Calculated properties

Formula; Symmetry; Theory; Result
Rb4IBr2Cl; Imma, no. 74; r2SCAN+rVV10; calculated least direct gap with spin-orbit coupling 4.30 eV
Na3TiIr3S8; R-3m, no. 166; r2SCAN; "nearest neighbours (Ir–S) 2.38 Å; nearest neighbours (Ti–S) 2.47 Å; nearest neighbours (Na–S) 2.85 Å"